{"compound": "cadmium(II) selenide (CdSe)", "space_group": "P6_3mc", "system": "wurtzite-type, stretched along [2-1-10] with transverse and shear stresses relaxed to zero", "method": "r2SCAN", "shortest Cd–Se bond length at peak stress among bonds present in the unstrained crystal [Å]": 2.64, "maximum Cd–Se bond length at peak stress (bonds as defined in the unstrained crystal) [Å]": 2.82}